BiSbSeTe₂ (R3m), P-for-Se substitution, site fraction 1/7 by PBE+D3 → substitution energy 1.48 eV
NbS₈W₃ (Pmm2), P-for-S substitution (site 3 of 4), site fraction 1/16 by SCAN (remark: doubtful: it includes the strain energy of another functional's geometry) → substitution energy 1.94 eV
Al₃AsP₂ (P1), S-for-As substitution (site 1 of 2), site fraction 1/4 by GGA-PBE → substitution energy 0.04 eV
Al₃Ga₅Se₈ (P3m1), Cd-for-Al substitution (site 2 of 3), site fraction 1/12 by vdW-DF (remark: doubtful: it includes the strain energy of another functional's geometry) → substitution energy 1.36 eV
LaP3O9 (C2221), N substituting for O (site 4 of 5), 1 in 18 by GGA-PBEsol → substitution energy 5.26 eV
Cu2O (Pn-3m), N substituting for O, 1 in 8 by SevenNet-l3i5 (machine-learned potential) → substitution energy 2.75 eV
quartz (O₂Si) (P3₁21), N-for-O substitution, site fraction 1/18 by GGA-PBE → substitution energy 5.20 eV
BaSrO2 (P4/mmm), Y substituting for Ba, 1 in 8 by GGA-PBE → substitution energy -1.21 eV
GeSi₇ (Pm), In-for-Ge substitution (site 2 of 2), site fraction 1/4 by GGA-PBEsol (remark: doubtful) → substitution energy 1.25 eV
Al₂Cu (P-3m1), Fe-for-Cu substitution, site fraction 1/9 by PET-OMat-S (machine-learned potential) → substitution energy 0.06 eV
Mg₃O₄Zn (Pm-3m), Ag-for-Zn substitution, site fraction 1/4 by GGA-PBEsol → substitution energy 3.54 eV
MoS₂Te₂W (P3m1), N-for-S substitution (next to 3 Mo), site fraction 1/8 by rev-vdW-DF2 → substitution energy 1.68 eV
Ta (Im-3m), substitutional Au, site fraction 1/32 by rVV10 (remark: doubtful: it includes the strain energy of another functional's geometry) → substitution energy -0.13 eV
MgO₃Sn (R3m), Al-for-Sn substitution, 1 in every 7, with +2% equibiaxial strain parallel to (0001) in the ordered crystal's frame by LDA (remark: doubtful: it includes the strain energy of another functional's geometry) → substitution energy -1.28 eV
AuSn₄ (C2/c), Sb-for-Sn substitution, site fraction 1/24 by PET-OMat-S (machine-learned potential) → substitution energy 0.24 eV
L10 CuNi (P4/mmm), Au-for-Cu substitution, site fraction 1/16 by PET-OMat-S (machine-learned potential) → substitution energy 0.22 eV
HfS₄V (P-3m1), Nb-for-Hf substitution, site fraction 1/4 by PET-OMat-S (machine-learned potential) (remark: doubtful: it includes the strain energy of another functional's geometry) → substitution energy 1.58 eV
Al₃GaIn₂N₆ (Cm), Zn-for-In substitution (site 1 of 2), site fraction 1/6 by GGA-PBEsol → substitution energy 1.15 eV
Ge₂HfLi₂Sr (P-62m), As-for-Ge substitution (next to 6 Li), site fraction 1/12 by GGA-PBEsol → substitution energy -0.79 eV
CdHg₃Se₂Te₂ (Cmm2), Sb-for-Te substitution, site fraction 1/8 by r²SCAN (remark: doubtful: it includes the strain energy of another functional's geometry) → substitution energy 1.13 eV
AlGa₂N₃ (P3m1), C-for-N substitution (next to 3 Al and 1 Ga), site fraction 1/12 by MACE-MPA-0 (machine-learned potential) → substitution energy 3.17 eV
Ge₃SSeTe, In-for-Ge substitution (next to 3 Se) in a sheet, site fraction 1/12 by LDA (remark: doubtful: it includes the strain energy of another functional's geometry) → substitution energy -0.51 eV
InN₄Sc₃ (Fmmm), C-for-N substitution (site 2 of 3), site fraction 1/16 by GGA-PBEsol (remark: doubtful: it includes the strain energy of another functional's geometry) → substitution energy 4.20 eV
MgCdSSe (P3m1), Sb substituting for Mg, 1 in 9 by PBEsol+D3(BJ) (remark: doubtful: it includes the strain energy of another functional's geometry) → substitution energy 4.22 eV
Ga3AlN4 (P3m1), Si substituting for N (site 1 of 4), 1 in 16 by LDA → substitution energy 7.85 eV
MoSTe₃W (P3m1), Cl-for-S substitution, site fraction 1/4 by MACE-MPA-0 (machine-learned potential) (remark: doubtful: it includes the strain energy of another functional's geometry) → substitution energy 0.69 eV
Al₂AsP (R3m), Sn-for-Al substitution (next to 3 As and 1 P), site fraction 1/14 by SCAN (remark: doubtful: it includes the strain energy of another functional's geometry) → substitution energy 2.39 eV
matlockite-type BrFPb, I-for-Br substitution, site fraction 1/8 by PET-OMat-S+D3(BJ) (machine-learned potential) → substitution energy 0.56 eV
HfZrN2 (P-6m2), O substituting for N, 1 in 18 by SevenNet-0 (machine-learned potential) → substitution energy -1.43 eV
O₆Sr₂TaTi (P4/mmm), Ba-for-Sr substitution, site fraction 1/8 by GGA-PBE → substitution energy 0.24 eV
GeSi₂ (P3m1), As-for-Si substitution (next to 3 Ge and 1 Si), site fraction 1/16 by LDA → substitution energy 0.40 eV
MoS₂Se₂Ta (P3m1), Sb-for-S substitution (next to 3 Ta), site fraction 1/8 by PBE+D3(BJ) → substitution energy 2.52 eV